Calculated properties

With rev-vdW-DF2//r2SCAN+rVV10, we obtain for the reaction 1/2 I2(g) → I(surface) on initially bare Ge(100), with buckled dimers (p(2×2)), after adsorbing 4.7 I per nm² (1.28 nm² cell) (remark: r2SCAN+rVV10 missed its lab check on metals) an avg. reaction energy, zero to current coverage of -1.42 eV and an incremental reaction energy, averaged from 3.1 per nm² up to this coverage of -1.32 eV.
Calculations on the reaction H2O(g) → O(surface) + H2(g) on (11-20) face of 4H-SiC, initially bare, after uptake of 3.7 O per square nanometre (1.07 nm² cell) with HSE06//r2SCAN+rVV10 (remark: r2SCAN+rVV10 missed its lab check on metals; a lower structure may exist; a rebuilt layer, which a real surface needn't reach) yield an avg. reaction energy, zero to current coverage of -1.29 eV.